Computed values

UO3 (space group Pm-3m) was studied in r2SCAN meta-GGA, where its swelling on filling with Li equals -9.5 %, its mean voltage on filling with Li equals 3.06 V, its mean binding energy of Li in the voids equals 3.06 eV and its energy above rivals once filled with Li equals -32 meV per atom.
Ni1 O4 Te1 (space group P2_1/c) was studied in r2SCAN+U, where its swelling on filling with Li equals 42.1 %, its mean voltage on filling with Li equals 2.42 V, its energy above rivals once filled with Li equals 175 meV per atom, its Li atoms taken up per formula unit equals 2 and its mean binding energy of Li in the voids equals 2.42 eV.